Computed values

At the RPBE on rescaled r2SCAN geometries level, the Al-Ti pair (Al on Mo's site and Ti on Mo's site) in Mo in Im-3m (108-site supercell) (remark: the same calculation in r2SCAN missed its lab check on indium's pairs in Cu and Ag) shows a binding energy (of the most stable configuration found, positive if they attract) of -0.011 eV.